DFT results

Crystal	Symmetry	Functional	States at the Fermi level [per eV per atom]
Ba$_{6}$MgZn$_{2}$	#71	r2SCAN	0.79